DFT results

* 3C-SiC (No. 216), magnesium interstitial defect (Mgᵢ), q = +2, without phonon-carrier scattering: HSE06 (partly with r2SCAN force constants) + T-matrix and Boltzmann transport (remark: the same calculation in r2SCAN missed its lab check on dopants that give free carriers; the defect's scattering is probably a little low; may not be converged in the phonon mesh) lattice thermal conductivity at 300 K (1e17 defects/cm³) 540 W/(m K), lattice thermal conductivity at 300 K (1e18 defects/cm³) 531 W/(m K), lattice thermal conductivity at 300 K (1e19 defects/cm³) 466 W/(m K), lattice thermal conductivity at 300 K (1e20 defects/cm³) 290 W/(m K), lattice thermal conductivity at 300 K (1e21 defects/cm³) 136 W/(m K)
* O-Ru(EtCp)* on amorphous Ta₂O₅ (4.7 OH nm⁻²) formed from Ru(EtCp)2 and O-H* by EtCpH elimination, reaction Ru(EtCp)* + H2 → RuH* + EtCpH, slab cell with a surface area of 1.27 nm²: ωB97M-V//r2SCAN+rVV10 (remark: not checked against measurements; one patch of a glass that a learned potential made; other bonds change too; the slab has a lower form) reaction energy (from the separated reactants to the adsorbed products) 0.40 eV
* gaseous LaBr3, name: lanthanum tribromide: binary-encounter-Bethe (BEB) theory on Hartree-Fock orbitals with an ωB97M-V threshold (remark: not checked against measurements; Hartree-Fock's electronic state may differ from DFT's) total electron-impact ionization cross section at 12 eV 0.940 Å², total electron-impact ionization cross section at 15 eV 4.40 Å², total electron-impact ionization cross section at 20 eV 8.93 Å², total electron-impact ionization cross section at 30 eV 13.7 Å², total electron-impact ionization cross section at 50 eV 17.0 Å², total electron-impact ionization cross section at 70 eV 17.1 Å²
* 3-layer stack of WSi2N4 in AbBcBbA CaAbAaC AcCbCcA stacking, site letters run upward through the stack, cations lowercase and anions uppercase: rev-vdW-DF2 with spin-orbit coupling (remark: not checked against measurements) mean electrostatic potential at layer 2's atoms minus layer 1's (from the bottom) -130.8 mV, mean electrostatic potential at layer 3's atoms minus layer 2's (from the bottom) -4.1 mV
* amorphous SiO₂ MIM capacitor with Pt(111) electrodes, O atom (bonded to 2 Si at 1.61 Å with an angle of 144°; 5.1 Å into the amorphous SiO2 from the electrode's outer plane) in a stack: LAK ΔSCF on r2SCAN geometries (remark: atoms' shifts narrowly missed their lab check; one small model of the interface; the stack has a lower, rebuilt form; the shift's zero is unsure by a few tenths of an eV) core-level O 1s binding-energy shift (relative to the mean line 3 to 5.5 Å from the metal in the amorphous SiO2) 0.18 eV
* indium gallium zinc oxide InGaZnO₄ (No. 10), zinc vacancy (VZn), Ga and Zn ordered in rows, charge -1, spin 1/2, about Cs symmetry, nucleus: Zn with 4 O at 1.96 to 2.02 Å, 4.39 Å from the atom with the most spin: PBEsol on HSE06 geometries (remark: this charge is never the stable one) quadrupole coupling eQVzz/h of ⁶⁷Zn 5.96 MHz, net spin on the atom (in its Voronoi cell) 0.007 electrons
* zinc-blende GaSb (F-43m), Cr on Ga's site: HSE06 (remark: an unsure finite-size correction; spin-orbit coupling matters here, and is left out; less sure for a partly filled d or f shell; a charge may not be stable; this method missed its lab check) transition level above valence band (-1/-2) 0.84 eV, transition level below conduction band (-1/-2) 0.04 eV
* O vacancy with added S near the interface of SiO2 on Si3N4, a-Si₃N₄ side of interface 1, d = 0.2 Å: r2SCAN (remark: one site in one model; not checked against measurements) passivation reaction energy (negative if exothermic) exchanging atoms with orthorhombic S8 (Fermi level at mid-gap of amorphous Si3N4) -1.45 eV, passivation reaction energy (negative if exothermic) from H2S, releasing H2 (Fermi level at mid-gap of amorphous Si3N4) -1.17 eV
* Cu(hfac)(vtms) adsorbed on Al-terminated θ-CuAl2(001), hfac: hexafluoroacetylacetonate, vtms: vinyltrimethylsilane, SiC5H12: detailed balance with unit sticking on RPBE//rev-vdW-DF2 (remark: the same calculation in rev-vdW-DF2 missed its lab check on binding energies) log10 of the desorption rate constant in s⁻¹ (200 °C) 6.6, log10 of the desorption rate constant in s⁻¹ (300 °C) 8.8, log10 of the desorption rate constant in s⁻¹ (400 °C) 10.3
* near-interfacial V_N in an amorphous Al₂O₃/Si₃N₄ bilayer, both layers amorphous, z = 0.2 Å into a-Si₃N₄ (z = 0 at interface 2), bonding neighbors: 2 Al, 2 Si: HSE06 (remark: one site in one model) net spin moment (charge state -1) 0.00 μB, shortest distance across the vacancy, Si-Al (charge state -1) 2.34 Å
* the gas-phase reaction SiCl(CH3)3 + HOSiH2OSiH2OH → Si(CH3)3(OSiH2OSiH2OH) + HCl, second reactant: a molecular model of a pair of neighbouring silanols; surface modeled: silica: transition-state theory with Eckart tunneling on PW6B95-D3(BJ)//ωB97X-D3(BJ) (remark: not checked against measurements; a proton relay through the neighboring OH wasn't searched, and can be far lower) log10 of the rate constant in cm³ molecule⁻¹ s⁻¹ (100 °C, high-pressure limit) -28.4, log10 of the rate constant in cm³ molecule⁻¹ s⁻¹ (200 °C, high-pressure limit) -25.9, log10 of the rate constant in cm³ molecule⁻¹ s⁻¹ (300 °C, high-pressure limit) -24.2, log10 of the rate constant in cm³ molecule⁻¹ s⁻¹ (400 °C, high-pressure limit) -23.1
* porous organosilicate glass (SiCOH) with two methyl groups to three Si (modelled as Si27C18O45H54), reaction Si-O + HBr → Si-Br + H-O of one molecule with one Si-O bond, at one 1.62 Å bond picked as typical, with the attacked Si bonded to 4 O, and the leaving O to 2 Si at an angle of 141° to the bond: transition-state theory on r2SCAN+rVV10 (remark: not checked against measurements; the glass is a bond-switching model; may be several orders of magnitude too high; rough, as the saddle's unstable mode wasn't resolved; no tunnelling or back reaction) log10 of the rate constant in s⁻¹ (once the molecule is beside the bond, 25 °C) -15.1, log10 of the rate per bond in s⁻¹ (in equilibrium with the gas at 1 bar, 25 °C) -17.1
* amorphous mixed oxide of indium, gallium and zinc in the atomic proportions 2:1:1, O atom (bonded to 4 In at 2.11 to 2.32 Å), sample 4, generated by quenching, no defect introduced: LAK on r2SCAN geometries (remark: such values missed their lab check; a learned potential made the glass) quadrupole coupling C_Q of ¹⁷O 3.74 MHz
* the gas-phase dissociation IrO2H⁻ → Ir(O)H + O⁻: ωB97M-V//ωB97X-D3(BJ) (remark: not checked against measurements; unsure, as CCSD(T) disagrees) dissociation energy at 0 K 6.21 eV
* the gas-phase dissociative electron attachment e⁻ + AsH2(OH) → AsH(OH)⁻ + H: CCSD(T)//ωB97X-D3(BJ) (remark: not checked against measurements) thermochemical threshold energy at 0 K 1.97 eV
* periclase (MgO), boron-on-magnesium substitution paired with a hydrogen interstitial defect (B_Mg–Hᵢ), charge 0, C3v symmetry, local vibrational mode: the 2nd highest of 4, a bend or wag of H across its bond to B, 2-fold degenerate: HSE06 at r2SCAN's lattice harmonic wavenumber 1219 cm-1
* rutile SnO2 (P42/mnm), interstitial As, in the lowest form on its migration path: r2SCAN (remark: depends on the cell's size; a rival form or path lies close; not checked against measurements) lowest principal value of the elastic dipole (positive if it expands the crystal) (charge +3, Fermi level at the valence band top) 15.3 eV, middle principal value of the elastic dipole (positive if it expands the crystal) (charge +3, Fermi level at the valence band top) 17.7 eV, highest principal value of the elastic dipole (positive if it expands the crystal) (charge +3, Fermi level at the valence band top) 28.1 eV
* the reaction CH3CHCH* → CH3CCH* + H* on Al-terminated γ-TiAl(110): rev-vdW-DF2 (remark: this method missed its lab check; the saddle is mainly another motion than the bond's breaking) activation barrier from the adsorbed reactant 0.52 eV
* HfZrO4 (Pc), Ca migration by the interstitial mechanism, an ordered alloy, path: the lowest for long-range travel along one line, charge +2: HSE06 (remark: depends on the cell's size; a rival form or path lies close; not checked against measurements) migration volume (positive if pressure raises the barrier) 2.9 Å³, slope of the migration barrier with tensile biaxial strain in the (001) plane -68 meV/%, slope of the migration barrier with tensile strain under uniaxial stress along [100] -85 meV/%
* one K atom on free-standing monolayer h-BN with a six-atom hole (one ring), at the transition state for passing through: r2SCAN+rVV10 (remark: the saddle is unconfirmed) deformation energy of the sheet 0.62 eV
* gallium arsenide GaAs (No. 216), C substituting for Ga at the (111) coherent twin boundary, twinned by rotation, not reflection, net charge +1: HSE06 on r2SCAN geometries (VASP) (remark: not checked against measurements; uncertain by about 0.005 eV from the potential step across the fault) segregation energy (on the site nearest the fault plane, negative if bound, from the side of the polar fault on which the guest's energy is lower) 0.026 eV, segregation energy (on the lowest site near the fault, negative if bound, from the side of the polar fault on which the guest's energy is lower) -0.037 eV
* amorphous InGaO_x (In/Ga = 3/1), O atom (bonded to 2 In and 1 Ga; 3.44 Å from the defect) (the higher in coupling of 2 such) at an O vacancy (charge 0; the missing O was bonded to 1 In and 2 Ga; nearest metals Ga at 2.0 Å, In at 2.0 Å, Ga at 2.7 Å, Ga at 3.2 Å and In at 3.5 Å): r2SCAN (remark: such values missed their lab check; a learned potential made the glass) quadrupole coupling C_Q of ¹⁷O 5.62 MHz, field-gradient asymmetry η 0.74
* adsorbed MoO₃ on Mo(321): detailed balance with unit sticking on r2SCAN+rVV10//rev-vdW-DF2 (remark: the same calculation in rev-vdW-DF2 missed its lab check on binding energies) log10 of the desorption rate constant in s⁻¹ (200 °C) -66.2, log10 of the desorption rate constant in s⁻¹ (300 °C) -51.5, log10 of the desorption rate constant in s⁻¹ (400 °C) -41.2
* ligand exchange reaction [Ni(H₂O)₆]²⁺ + C₃H₃NS → [Ni(C₃H₃NS)(H₂O)₅]²⁺ + H₂O in water, ligand, in any protonation state: thiazole: r2SCAN-D4/SMD//B3LYP-D4 with 12 explicit outer waters (remark: the same calculation in ωB97M-V/SMD missed its lab check; the method's mean absolute error on like measurements is 1.9 log units) log10 of the binding constant at 25 °C 5.4
* α-Ga₂O₃ (No. 167), zirconium-on-gallium substitution (ZrGa): r2SCAN with HSE06 band edges (remark: this method missed its lab check) highest stable charge 1 e, lowest stable charge 0.00 e
* amorphous mixed oxide of indium, gallium and zinc in the atomic proportions 1:3:6, Zn atom (bonded to 4 O; 3.08 Å from the defect) at an O vacancy (charge 0; the missing O was bonded to 1 Ga and 3 Zn; nearest metals Zn at 2.1 Å, Zn at 2.1 Å, Zn at 2.5 Å, Ga at 2.6 Å and Ga at 3.1 Å): HSE06 on r2SCAN geometries (remark: such values missed their lab check; a learned potential made the glass) quadrupole coupling C_Q of ⁶⁷Zn 24.2 MHz
* monoclinic HfO₂ (No. 14), hafnium vacancy (VHf), charge -3, spin 1/2, about C1 symmetry, nucleus: Hf with 7 O at 1.91 to 2.30 Å, 2.09 Å from the atom with the most spin: r2SCAN on HSE06 geometries (remark: this charge is never the stable one; the isotropic part lacks core polarization) isotropic ¹⁷⁷Hf hyperfine coupling a -18.8 MHz, axial ¹⁷⁷Hf hyperfine coupling b (A∥ = a + 2b) 1.19 MHz
* H₂O adsorbed on Si(100)-(2×1) with one OH and one H per dimer, all OH on the same side of the row, adsorbed without dissociation, 0.85/nm²: r2SCAN+rVV10 deformation energy of the surface 0.09 eV, deformation energy of the adsorbate 0.01 eV, interaction energy of the deformed adsorbate and surface -0.80 eV, nonlocal dispersion term of the adsorption energy -0.10 eV, zero-point energy change on adsorption 0.09 eV, highest harmonic wavenumber of the adsorbate 3819 cm-1
* tetragonal P4mm BaTiO₃(001) ferroelectric capacitor with Pt(001) electrodes under short-circuit boundary conditions, 17-cation-layer film, TiO₂ termination, biaxial epitaxial strain of -1%, fcc-Pt strained to the film lattice, abrupt monodomain model: r2SCAN+rVV10 (remark: not checked against measurements; carriers spilled into the film in r2SCAN+rVV10, so barriers and fields reflect a pinned band edge, not the interface) out-of-plane polarization in the film's middle as a share of the bulk's 83 %
* gaseous MoCpH2, name: (cyclopentadienyl)dihydridomolybdenum: B2GP-PLYP-D3(BJ)//ωB97X-D3(BJ) electronic energy of the doublet relative to the quartet 0.12 eV
* W in place of one N atom in the top plane of the N-terminated ε-TaN(10-11) surface, tungsten relaxes away from the ideal site: RPBE on rescaled rev-vdW-DF2 geometries (remark: the same calculation in rev-vdW-DF2 missed its lab check on pure metals) substitution energy (W taken from solid W, N returned to gaseous NH3 minus 3/2 H2) 4.17 eV
* reaction HfI₂(g) + e⁻ → HfI⁻(g) + I(g): ωB97M-V//ωB97X-D3(BJ) (remark: not checked against measurements; includes a large, rough spin-orbit shift; spin-contaminated) thermochemical threshold energy at 0 K 2.92 eV